Computed values

PBEsol on HSE06 geometries run on baddeleyite (zirconium dioxide), Zr-site Ga (Ga_Zr), charge 0, spin 1/2, about C1 symmetry, nucleus: Zr with 7 O at 2.05 to 2.29 Å, 2.29 Å from the atom with the most spin (remark: a lower, rearranged state exists) finished: ⁹¹Zr quadrupole coupling constant CQ = -32.1 MHz, atomic spin population (Voronoi partitioning) = -0.011 electrons